First-principles data

[DFT-r2SCAN] AuPSe (No. 148): volume = 31.4 Å³ per atom